Simulation summary

1. rhombohedral KNaSn$_2$Cl$_6$ [#146], neutral point defect Na$_{\mathrm{Sn}}$ (6-fold site), periodic cell with 30 atoms: r2SCAN average outward displacement of the defect's nearest neighbors -0.045 Å, maximum change in position of a host atom 0.836 Å
2. α-MgCl2 [R-3m]: LDA (remark: doubtful: it relaxed to a cell whose proportions differ from the given one's by over 8%) formation energy -2.01 eV/atom [measured: formation enthalpy -641.32 kJ/mol (298.15 K)]
3. orthorhombic Ga$_2$InB$_3$AsSb$_5$ [#25]: r2SCAN volume per atom 23.2 Å^3/atom
4. SiGeSb2Se6 [R3]: LDA calculated E$_g$ 0.25 eV
5. trigonal LaPtI [#164]: LDA (VWN) calculated E$_g$ 1.07 eV
6. rock-salt barium polonide: PBEsol effective mass of electrons 0.34 m0
7. Sc4Rh7Ge6 [Im-3m]: mBEEF N(E) within ~0.4 eV of E$_F$ 0.413 states/eV per atom
8. monoclinic W$_2$SeTe$_3$ [#11], 2D sheet, 1-layer-thick film: revTPSS (remark: doubtful) ionization potential 5.00 eV
9. tetragonal InAsS$_4$ [#82], point defect Cd$_{\mathrm{In}}$, 1 in every 5 substituted: PBEsol substitution energy E$_{sub}$ 1.36 eV
10. In4S3Se3 [C2], (100) surface, 9.8 Å film: TM calculated E$_g$ 1.07 eV
11. monoclinic Ca$_8$Mg$_2$Rh [#12], (001) facet, slab thickness = 6.7 Å: HSE06 calculated E$_g$ 0.00 eV
12. Zr5AgSn3 [P63/mcm]: rMGGAC N(E) within ~0.4 eV of E$_F$ 0.655 states/eV per atom
13. Ti2Sn [#194], Er dopant on a Sn site, 16.7% Er doping: r2SCAN spin polarization near the Fermi level -4.01 %, M$_{tot}$ per cell 1.277 μ_B, maximum local spin moment 2.992 μ_B
14. Sr2PbO4-type cadmium stannate, (110) facet, slab thickness = 9.7 Å: r2SCAN electron affinity 4.82 eV
15. tetragonal Ti$_2$Rh [#139], (001) facet, slab thickness = 9.7 Å: r2SCAN work function Φ 4.19 eV
16. orthorhombic Sc$_4$CuAg$_3$O$_8$ [#44]: HSE06 calculated E$_g$ 3.25 eV